| formula | symmetry | case | experimental value | functional | remark | result |
|---|---|---|---|---|---|---|
| C7H9NO2S | P1 | (100) biaxial strain, ε = +1.5% | - | r2SCAN+D3(BJ) | doubtful | hole mass (harmonic mean over directions) 3.380 m_e |
| Cd3 Mg3 Se4 Te2 | P3m1 | - | - | PBEsol | - | lattice constant a 4.362 Å; lattice constant c 21.32 Å; density 4.638 g/cm³; mean distance to the nearest neighbour 2.630 Å |
| Al3 Mo5 | Imm2 | - | - | BEEF-vdW | - | volume 15 Å³/atom |
| La4 Mg4 N4 O3 S1 | Cm | (001) biaxial strain, ε = +1.5% | - | HSE06 | - | theoretical band gap 1.8 eV |
| MgSc5Mn3Ni3 | Imm2 | - | - | r2SCAN | - | density of states within about 0.4 eV of the Fermi level 0.826 states/eV per atom; spin polarisation near the Fermi level -22.67 %; largest spin moment on one atom 4.190 μB |
| Pt1 S4 V1 | Cm | magnetic configuration: parallel | - | LDA | - | largest spin moment on one atom 0.723 μB |
| ordered SnSe0.5Te0.5 | - | 2D form | - | r2SCAN-L | - | electron affinity 3.4 eV |
| F1 K1 | Fm-3m | - | band gap = 11.0 eV (rock-salt, approximate) | GW (G0W0@PBE) | - | theoretical smallest direct gap 9.849 eV |
| Al2 Cu5 Ti3 | P4/mmm | - | - | PBEsol | doubtful | density of states within about 0.2 eV of the Fermi level 0.954 states/eV per atom |
| Co1 Mn2 Pt1 | Cmmm | cell parameters taken from Mn2CoNi | - | LDA | - | density of states within about 0.2 eV of the Fermi level 1.278 states/eV per atom; mean Fermi velocity 3.477 10⁵ m/s |
| Li2 O8 Ti3 Zn1 | P2_13 | (001) biaxial strain, ε = -0.8% | - | r2SCAN | - | energy relative to the unstrained cell 0.778 meV/atom; mean in-plane stress, positive in tension -1.507 GPa |
| C18H10Cl2O2S2 | P-1 | -0.75% [100] uniaxial strain | - | r2SCAN | - | electron effective mass 6.25 m_e |